Q: What does r2SCANh give for Ag16Zn8TiSi7Se32 (I-4)?
A: The calculated band gap is 2.09 eV.

Task: estimate the r2SCAN+U result for Li4Ni3O16Sb3V2 (Cm).
Answer: shear modulus 61 GPa and Young's modulus 157 GPa